DFT results

| Formula | Space group | Case | Functional | Remark | Result |
|---|---|---|---|---|---|
| molybdenite (MoS2) | No. 194 | Co substitutional on Mo | r2SCAN+rVV10 with HSE06 band edges | - | number of unpaired spins in charge state 0 3; number of unpaired spins in charge state -2 5 |
| vanadium ruthenium arsenide (VRuAs) | No. 216 | O substitutional on As | r2SCAN with HSE06 band edges | - | charge-state transition level (+/0) referenced to the VBM 0.32 eV; donor ionization energy (+/0) 0.84 eV; acceptor ionization energy (0/−) 0.52 eV; charge-state transition level (0/−) under the CBM 0.64 eV |
| ordered Mg0.25Zn0.75Se | No. 215 | Li substitutional on Mg | DD-RSH-CAM | further charges may be stable | charge-state transition level (+/−) referenced to the VBM 0.65 eV; charge-state transition level (+/−) under the CBM 2.69 eV |
| As3GeSi2 | No. 12 | - | r2SCAN+rVV10 with HSE06 band edges | - | p-type Fermi-level pinning energy relative to the valence band maximum -0.45 eV; n-type doping limit below the CBM 0.02 eV |
| CN2Ti6 (1 1 0) | No. 136 | outermost layer 3 Ti, subsurface Ti6C2N4 | r2SCAN meta-GGA | - | mean in-plane tensile surface stress 1.3 N/m |
| aluminum nitride (AlN) | - | In(i) diffusion, wurtzite, singly positive | RPA+ on r2SCAN's orbitals | r2SCAN's barrier changed by +0.47 eV from the smaller supercell to the larger, so it may not be converged in the cell's size; this method missed its lab check | migration barrier in the (0 0 1) plane 0.50 eV |
| FO4Sb3 | No. 14 | O vacancy, on the 4e position, fractional coordinates 0.38, 0.17, 0.53 | HSE06 hybrid DFT | further charges may be stable | charge-state transition level (2+/0) referenced to the VBM 1.84 eV; charge-state transition level (2+/0) under the CBM 2.15 eV; charge-state transition level (0/2−) referenced to the VBM 3.16 eV; charge-state transition level (0/2−) under the CBM 0.82 eV |
| InPSb (Sb content 37.8%) | No. 216 | random-alloy phase | r2SCAN+rVV10 | - | heat of mixing 36.2 meV per atom; symmetric Margules parameter W 0.308 eV per shared site; mass density 5.22 g/cm^3; excess volume relative to Vegard's law -0.4 % |
| IrPS | No. 198 | As substitutional on S | r2SCAN with HSE06 band edges | - | number of unpaired spins in charge state 0 1; number of unpaired spins in charge state -1 0.00 |
| silver zinc indium sulfide (Ag2ZnIn2S5) | No. 8 | Sn substitutional on In, Wyckoff position 2a (0.6, 0, 0.61) | HSE06 hybrid DFT | further charges may be stable | charge-state transition level (+/0) referenced to the VBM 1.22 eV; donor ionization energy (+/0) 0.02 eV |
| cerium titanium antimonide (Ce3TiSb5) | No. 193 | (10-11) surface, outermost layer CeSb, subsurface Sb | r2SCAN+rVV10 | - | work function 3.8 eV |
| BaLuCuFeO5 | P4mm | (103) surface, ending in half a plane of O over Ba, O and Fe, from the bulk band edges | r2SCAN+U | - | EA 4.3 eV |
| Mg5CoO6 | C2/m | (131) surface, ending in Mg5CoO6 over Mg5CoO6 | r2SCAN+U | - | magnetic moment within the atomic spheres of the uppermost Co atoms 2.59 μ_B |
| hafnium rhodium boride (HfRh3B) | No. 221 | (1 1 0) surface, outermost layer HfRhB, subsurface 2 Rh and, on the other side, outermost layer 2 Rh, subsurface HfRhB | r2SCAN meta-GGA | - | mean E_surf 2.51 J/m^2; isotropic part of the mean tensile surface stress 2.1 N/m |
| intermetallic Ca2Pd2Ga (0 0 1) | No. 15 | outermost layer Ca, subsurface 2 Pd | r2SCAN meta-GGA | - | work function 2.6 eV |
| calcium phosphide (CaP7) | No. 14 | (1 0 -1) surface, outermost layer Ca, subsurface 2 P | r2SCAN meta-GGA | - | specific surface energy 0.7 J/m^2 |
| rock-salt CsH | Fm-3m | (100) surface, ending in CsH over CsH, from the bulk band edges | r2SCAN+rVV10 | - | EA 0.8 eV |
| Cs3Tb2DyS6 | C2/m | Tb on Dy's site | r2SCAN+rVV10 with HSE06 band edges | 4f levels left out | charge-state transition level (+/0) referenced to the VBM 0.03 eV; donor ionization energy (+/0) 2.96 eV |
| K2GeAs2 | Ibam | Ge on As's site | r2SCAN+rVV10 with HSE06 band edges | - | ZPL for capture of a valence-band hole (initial charge state -1) 0.95 eV; Franck-Condon shift dFC for capture of a hole by a center of charge -1 0.22 eV; mean phonon energy Eph for capture of a hole by the -1 charge state 23 meV; lower-bound Huang-Rhys factor for capture of a hole by the defect with charge -1 9.5; classical barrier height Eb for nonradiative h⁺ capture at q = -1 0.62 eV; peak emission energy Eem for hole capture at charge -1 (if radiative) 0.73 eV |
| wolframite-type GaO4Ta | No. 13 | vanadium substitutional on Ta | HSE06 hybrid DFT | further charges may be stable | ZPL for capture of a valence-band hole (initial charge state -1) 2.65 eV; Franck-Condon shift dFC for capture of a hole by a center of charge -1 1.11 eV; mean phonon energy Eph for capture of a hole by the -1 charge state 74 meV; lower-bound Huang-Rhys factor for capture of a hole by the defect with charge -1 15.0; classical barrier height Eb for nonradiative h⁺ capture at q = -1 0.53 eV; peak emission energy Eem for hole capture at charge -1 (if radiative) 1.54 eV |
| strontium magnesium phosphide (SrMg5P4) | No. 164 | (10-10) surface, outermost layer half a layer of Mg2P2, subsurface half a layer of Mg2P2 and SrMg | r2SCAN meta-GGA | - | position of filled surface states above the valence band edge 0.39 eV; mean in-plane tensile surface stress -0.6 N/m |
| barium manganese phosphide (BaMn2P2) | No. 139 | (0 0 1) surface, outermost layer half a layer of Ba, subsurface P | r2SCAN meta-GGA | The ionisation energy lies outside the usual range, so it may be wrong | computed surface band gap 0.46 eV |
| 2H-WSe2 | P63/mmc | Ag on W's site | r2SCAN+rVV10 with HSE06 band edges | further charges may be stable | charge-state transition level (+/0) referenced to the VBM 0.18 eV; donor ionization energy (+/0) 1.32 eV; acceptor ionization energy (0/−) 0.68 eV; charge-state transition level (0/−) under the CBM 0.82 eV; charge-state transition level (−/2−) referenced to the VBM 1.14 eV; charge-state transition level (−/2−) under the CBM 0.36 eV |
| K3(SeO4)F | I4/mcm | Sr on K's site, site 8h at 0.19 0.69 0 | HSE06 hybrid DFT | further charges may be stable | charge-state transition level (+/−) referenced to the VBM 5.17 eV; charge-state transition level (+/−) under the CBM 1.04 eV |